K3Tl2InI6 [#8] was studied in SevenNet-l3i5 (machine-learned potential), where its compression modulus equals 14 GPa.
NiCo2Ga3 [#123] was studied in DFT-HSE06, where its compression modulus equals 191 GPa.
Ti2S2SeTe [P3m1] was studied in rVV10, where its compression modulus equals 39 GPa.
Within DFT-PBEsol, ordered LaSn0.25Ge0.75 [#8] is found to have a compression modulus of 67 GPa.
Within DFT-PBEsol, Sc3SeS [#10] is found to have a compression modulus of 82 GPa.
Within DFT-HSE06, YRuSi [#129] is found to have a compression modulus of 111 GPa.
Zr2VMo [#166] was studied in DFT-PBEsol, where its compression modulus equals 136 GPa.
ScIrGa5 [#123] was studied in DFT-PBEsol, where its compression modulus equals 107 GPa.
Pd3Si2 [#164] was studied in DFT-PBEsol, where its compression modulus equals 171 GPa.
NaAuBaTeSe [#3] was studied in optPBE-vdW, where its compression modulus equals 26 GPa.
perovskite KZnF3 [Pm-3m] was studied in PET-OMAD-S (machine-learned potential), where its compression modulus equals 77 GPa. Measurements on KZnF3 (Pm-3m) find a bulk modulus of 79.97 GPa (perovskite, 295 K, adiabatic, ultrasonic pulse).
Within DFT-PBEsol, SrZn2GaSi [#107] is found to have a compression modulus of 68 GPa.